Simulation summary

## AgRh(SO4)2 in C2/m, hole transport
r²SCAN+SOC results
(S²σ/τ)_max at T = 300 K: 14 ×10¹⁰ W/(m K² s)
(S²σ/τ)_max at T = 600 K: 24 ×10¹⁰ W/(m K² s)
(S²σ/τ)_max at T = 900 K: 26 ×10¹⁰ W/(m K² s)

## RbGeIO6 in P312, electrons
HSE06+SOC results
(S²σ/τ)_max at T = 300 K: 3.4 ×10¹⁰ W/(m K² s)
(S²σ/τ)_max at T = 600 K: 9.2 ×10¹⁰ W/(m K² s)
(S²σ/τ)_max at T = 900 K: 16 ×10¹⁰ W/(m K² s)

## Hf3PN6 in Cmc21, hole transport
HSE06+SOC results
(S²σ/τ)_max at T = 300 K: 0.24 ×10¹⁰ W/(m K² s)
(S²σ/τ)_max at T = 600 K: 0.98 ×10¹⁰ W/(m K² s)
(S²σ/τ)_max at T = 900 K: 2.4 ×10¹⁰ W/(m K² s)

## molybdenum tetraphosphide in C2/c, hole transport
r²SCAN+SOC results
remark: The undoped crystal's own electrons and holes change the coefficient by 10 μV/K or more up to 10²⁰ per cm³ at 300 K, up to 10²⁰ at 600 K and up to 10²⁰ at 900 K, and the second set's often at heavier doping and lower temperature too. Those values, of which some even have their sign reversed, hang on the overlap, and on giving electrons and holes the same relaxation time. r2SCAN can close a real gap. HSE06 gives these bands a gap of 0.03 eV
(S²σ/τ)_max at T = 300 K: 2.4 ×10¹⁰ W/(m K² s)
(S²σ/τ)_max at T = 600 K: 9.1 ×10¹⁰ W/(m K² s)
(S²σ/τ)_max at T = 900 K: 18 ×10¹⁰ W/(m K² s)

## wurtzite-stannite Ag2HgSnS4, conduction electrons
HSE06+SOC results
(S²σ/τ)_max at T = 300 K: 1.5 ×10¹⁰ W/(m K² s)
(S²σ/τ)_max at T = 600 K: 4.0 ×10¹⁰ W/(m K² s)
(S²σ/τ)_max at T = 900 K: 7.2 ×10¹⁰ W/(m K² s)

## La2AuAs2O in C2/m, hole transport
r²SCAN+SOC results
remark: The undoped crystal's own electrons and holes change the coefficient by 10 μV/K or more up to 10¹⁹ per cm³ at 300 K, up to 10²⁰ at 600 K and up to 10²⁰ at 900 K, and the second set's often at heavier doping and lower temperature too. Those values, of which some even have their sign reversed, hang on the gap, and on giving electrons and holes the same relaxation time. r2SCAN usually makes a gap too narrow. HSE06 gives these bands a gap of 0.27 eV
(S²σ/τ)_max at T = 300 K: 5.2 ×10¹⁰ W/(m K² s)
(S²σ/τ)_max at T = 600 K: 12 ×10¹⁰ W/(m K² s)
(S²σ/τ)_max at T = 900 K: 16 ×10¹⁰ W/(m K² s)

## Cs2PdI2Br4 in I4/mmm, hole transport
HSE06+SOC results
largest ratio of power factor to scattering time at 300 K with a thermopower of at least 100 μV/K in magnitude: 8.3 ×10¹⁰ W/(m K² s)

## LaY7O12 in I212121, conduction electrons
HSE06+SOC results
(S²σ/τ)_max at T = 300 K: 3.0 ×10¹⁰ W/(m K² s)
(S²σ/τ)_max at T = 600 K: 8.0 ×10¹⁰ W/(m K² s)
(S²σ/τ)_max at T = 900 K: 13 ×10¹⁰ W/(m K² s)

## HgZn2Te3 in Cc, electrons
r²SCAN+SOC results
(S²σ/τ)_max at T = 300 K: 1.0 ×10¹⁰ W/(m K² s)
(S²σ/τ)_max at T = 600 K: 5.5 ×10¹⁰ W/(m K² s)
(S²σ/τ)_max at T = 900 K: 19 ×10¹⁰ W/(m K² s)

## CaSnF6 in R-3, hole transport
r²SCAN+SOC results
remark: The holes are so heavy that they may hop rather than move in bands, which the calculation assumes
(S²σ/τ)_max at T = 300 K: 12 ×10¹⁰ W/(m K² s)
(S²σ/τ)_max at T = 600 K: 13 ×10¹⁰ W/(m K² s)
(S²σ/τ)_max at T = 900 K: 12 ×10¹⁰ W/(m K² s)

## Y2TeO6 in P212121, holes
r²SCAN+SOC results
remark: The holes are so heavy that they may hop rather than move in bands, which the calculation assumes
(S²σ/τ)_max at T = 300 K: 5.5 ×10¹⁰ W/(m K² s)
(S²σ/τ)_max at T = 600 K: 5.2 ×10¹⁰ W/(m K² s)
(S²σ/τ)_max at T = 900 K: 4.7 ×10¹⁰ W/(m K² s)

## laurionite-type lead iodide hydroxide, hole transport
r²SCAN+SOC results
(S²σ/τ)_max at T = 300 K: 7.7 ×10¹⁰ W/(m K² s)
(S²σ/τ)_max at T = 600 K: 20 ×10¹⁰ W/(m K² s)
(S²σ/τ)_max at T = 900 K: 29 ×10¹⁰ W/(m K² s)

## Bi3AsTe3 in P21/m, conduction electrons
r²SCAN+SOC results
remark: The undoped crystal's own electrons and holes change the coefficient by 10 μV/K or more up to 10²⁰ per cm³ at 300 K, up to 10²⁰ at 600 K and up to 10²⁰ at 900 K, and the second set's often at heavier doping and lower temperature too. Those values hang on the overlap, and on giving electrons and holes the same relaxation time. r2SCAN can close a real gap. HSE06 gives these bands no gap
largest ratio of power factor to scattering time at 600 K with a thermopower of at least 100 μV/K in magnitude: 52 ×10¹⁰ W/(m K² s)

## CuAu-type copper indium ditelluride, hole transport
HSE06+SOC results
largest ratio of power factor to scattering time at 600 K with a thermopower of at least 100 μV/K in magnitude: 15 ×10¹⁰ W/(m K² s)
largest ratio of power factor to scattering time at 900 K with a thermopower of at least 100 μV/K in magnitude: 32 ×10¹⁰ W/(m K² s)

## cubic perovskite strontium metasilicate, hole transport
r²SCAN+SOC results
(S²σ/τ)_max at T = 300 K: 29 ×10¹⁰ W/(m K² s)
(S²σ/τ)_max at T = 600 K: 66 ×10¹⁰ W/(m K² s)
(S²σ/τ)_max at T = 900 K: 92 ×10¹⁰ W/(m K² s)

## K3(B12H12)Br in R-3m, conduction electrons
HSE06+SOC results
(S²σ/τ)_max at T = 300 K: 2.8 ×10¹⁰ W/(m K² s)
(S²σ/τ)_max at T = 600 K: 7.5 ×10¹⁰ W/(m K² s)
(S²σ/τ)_max at T = 900 K: 14 ×10¹⁰ W/(m K² s)